Simulation summary

acac/Ru(10-15), 1.69 nm² cell, acac: acetylacetonate
functional: RPBE//rev-vdW-DF2
remark: not checked against measurements
mean energy of formation per adspecies at a surface density of 0.6 nm⁻², relative to CH4(g), H2O(g) and H2(g): 5.13 eV
mean energy of formation per adspecies at a surface density of 1.2 nm⁻², relative to CH4(g), H2O(g) and H2(g): 5.40 eV
mean energy of formation per adspecies at a surface density of 1.8 nm⁻², relative to CH4(g), H2O(g) and H2(g): 5.55 eV
mean energy of formation per adspecies at a surface density of 2.4 nm⁻², relative to CH4(g), H2O(g) and H2(g): 5.68 eV
mean energy of formation per adspecies at a surface density of 3.0 nm⁻², relative to CH4(g), H2O(g) and H2(g): 6.17 eV
mean energy of formation per adspecies at a surface density of 4.1 nm⁻², relative to CH4(g), H2O(g) and H2(g): 6.72 eV

atomic Cl adlayer on Mo(110), 1.12 nm² cell
functional: r²SCAN+rVV10//rev-vdW-DF2
mean formation energy per adsorbate at 10.7 per nm², against Cl2(g): -2.82 eV
mean formation energy per adsorbate at 11.6 per nm², against Cl2(g): -2.55 eV
mean formation energy per adsorbate at 12.5 per nm², against Cl2(g): -2.33 eV